{"formula": "Na2SiTeO6", "sg": "R3", "xc": "HSE06", "calculated band gap [eV]": 5.3}
{"formula": "Li6 O7 Sn2", "sg": "P-1, triclinic", "xc": "HSE06", "calculated band gap [eV]": 4.6}
{"formula": "La2 Mg1 O6 Sn1", "sg": "P2_1/c, monoclinic", "xc": "HSE06", "calculated band gap [eV]": 5.8}
{"formula": "Fe3 Mg1 O5", "sg": "Cmcm, orthorhombic", "xc": "r2SCAN+U", "calculated band gap [eV]": 1.3}